Calculated properties

| compound | space group | method | result | experiment |
|---|---|---|---|---|
| chalcopyrite AsGa2Sb | - | r2SCAN+rVV10 | mass per unit volume 5.51 g/cm³; energy relative to competing phases 17 meV atom⁻¹; cohesive energy 3.29 eV atom⁻¹ | - |
| WC-type NbN | P-6m2 | r²SCAN | mass per unit volume 8.17 g/cm³; energy relative to competing phases 6 meV atom⁻¹; cohesive energy 6.94 eV atom⁻¹; total density of states (TDOS) at E_F 0.08 per eV per atom | NbN (NaCl type, Fm-3m): density = 8.4 g/cm³; NbN (phase not stated): cohesive energy = 7.51 eV per atom |
| tetragonal Nb5Te4 | I4/m | r²SCAN | mass per unit volume 8.11 g/cm³; energy relative to competing phases 17 meV atom⁻¹; cohesive energy 5.03 eV atom⁻¹; total density of states (TDOS) at E_F 0.57 per eV per atom | - |
| AlC2Hf3 MAX phase | P63/mmc | r²SCAN | mass per unit volume 10.65 g/cm³; energy relative to competing phases -1 meV atom⁻¹; cohesive energy 7.22 eV atom⁻¹; total density of states (TDOS) at E_F 0.22 per eV per atom | density = 10.65 g/cm³ (theoretical density from lattice parameters) |